Simulation summary

- intermetallic Y2IrAuAl4 (Amm2, No. 38): r2SCAN Y 4d projected DOS at the Fermi level (states/eV per Y atom) 0.56, Ir 5d projected DOS at the Fermi level (states/eV per Ir atom) 0.31, Au 5d projected DOS at the Fermi level (states/eV per Au atom) 0.055, Al 3p projected DOS at the Fermi level (states/eV per Al atom) 0.24